DFT results

HSE06 hybrid DFT gives Pt on the Ir site (Pt_{Ir}) in L12 Ir3V (1 in 24) a substitutional energy of 0.2 eV. HSE06 hybrid DFT gives Sb substituting for Te (site 2 of 5) in Pb2Sn8Se5Te5 (P1) (1 in 10) a substitutional energy of 0.8 eV. r2SCAN meta-GGA predicts that Bi on the Te site (BiTe) (site 5 of 5) in SnZr4Se5Te5 (P3m1) (1 in 15) (remark: doubtful: it includes the strain energy of another functional's geometry) has a substitutional energy of 1.9 eV. OFR2 predicts that Ni on the Co site (NiCo) in Co4IrZr (F-43m) (1 in 16) (remark: doubtful: it includes the strain energy of another functional's geometry) has a substitutional energy of -0.1 eV.